Computed values

Compound; Symmetry; System; Method; Remark; Result
GeMg2Se3; P-3m1; (11-20) surface, 3.9 Å film; PBEsol; -; surface energy 0.4 J m⁻²
Ni4AgCuSn2; P4/mmm, tetragonal; antimony replacing tin (14-fold site), with 25% antimony; LDA; -; density of states within about 0.4 eV of the Fermi energy 0.587 states/eV per atom
ordered ZnS0.5Se0.5; P-4m2, tetragonal; -; revPBE; -; "calculated largest eigenvalue gap in the neighborhood of the Fermi level 1.807 eV; calculated gap between the highest occupied and lowest unoccupied levels 1.807 eV"
RhNi; P-6m2, hexagonal; -; SevenNet-0 (machine-learned potential); -; volume per atom 13 Å³ per atom
NbMn (10-10); R-3m, rhombohedral; 4.3 Å thick; PBE; doubtful; surface energy 2.1 J m⁻²
Sn; P63/mmc, hexagonal; phosphorus at a substitutional site (site 1 of 2), with 12.5% phosphorus; LDA; doubtful; density of states within about 0.4 eV of the Fermi energy 0.212 states/eV per atom
InAl2P3; Pmm2; neutral P vacancy (site 3 of 4), 24-atom cell, from the pure elements; PBE; -; formation energy E_f 3.5 eV
Ga4Al4N4As3P; R3m; -; MACE-MPA-0 (machine-learned potential); -; "elastic constant C44 32.18 GPa; maximum zone-centre phonon frequency ω_max of the modelled cell 602.3 cm⁻¹; mixing enthalpy with respect to R3m GaAlNP and R3m GaAlNAs 5.107 meV per atom"
ordered Ge1.5Si1.5N4; Pm, monoclinic; indium replacing germanium (site 3 of 3), 1 in every 6 substituted; PBE; -; substitution energy 3.1 eV
ordered Mg0.5Zn0.5O (11-20); P3m1, trigonal; 9.8 Å thick; PBEsol+U; -; ionization potential (IP) 6.0 eV
Ta2O5; Pmmn; N substituting for O (site 2 of 3), 5% N; r2SCANh; -; "calculated gap between the highest occupied and lowest unoccupied levels 0.879 eV; total spin magnetic moment of the cell 1 μB; largest single-site spin moment (m_max) 0.563 μB"
rock-salt LaSb (001); -; 16.4 Å thick; r2SCAN+D4; doubtful; density of states within about 0.2 eV of the Fermi energy 0.055 states/eV per atom
CdCuSe2 (11-20); R3m, rhombohedral; 6.0 Å thick; PBEsol; -; density of states within about 0.2 eV of the Fermi energy 0.925 states/eV per atom
ordered AlAs0.4Sb0.6; I-4m2, tetragonal; -; PBEsol; -; "unit cell dimension a 4.229 Å; cell length c 29.81 Å; crystal density 4.050 g/cc; mean nearest-neighbour distance 2.562 Å; min. internuclear distance 2.509 Å"
ordered Sn0.25Ge0.25Si0.5O2; P1, triclinic; -; PBE; -; volume per atom 18 Å³ per atom
Si2CGe; R3m, rhombohedral; aluminum replacing silicon (3-fold site), 1 in every 14 substituted; PET-MAD-S 1.6 (machine-learned potential); -; substitution energy -1.5 eV